crystal  space group  system  theory  remark  result
TiSi₂  Fddd  vacancy-assisted lanthanum migration, on Si's site, paired with a vacancy of Si, axes a < b < c  r2SCAN  not checked against measurements; activation energies built on it missed their lab check  migration barrier (in all three dimensions) 2.10 eV; top of the highest hop in which the guest moves (above the lowest guest-vacancy pair) 1.49 eV
low quartz (SiO₂)  -  oxygen interstitial next to an oxygen interstitial, charge -1, spin 1/2, about C1 symmetry, nucleus: O with 1 O at 1.31 Å and 1 Si at 2.03 Å, part of the defect and with the most spin  HSE06  -  principal ¹⁷O hyperfine value (smallest in size) 43.6 MHz; principal ¹⁷O hyperfine value (middle in size) 47.1 MHz; principal ¹⁷O hyperfine value (largest in size) -228 MHz; core-polarization part of the isotropic ¹⁷O hyperfine coupling 75.2 MHz